First-principles data

compound & symmetry & theory & density [g/cm³] & energy above competing phases [meV/atom] & cohesive energy [eV/atom] & states at Fermi level [per eV per atom] \\
\hline
Ba8Nb7O24 & P-3m1 & r2SCAN & 6.42 & -1 & 6.50 & 0.12 \\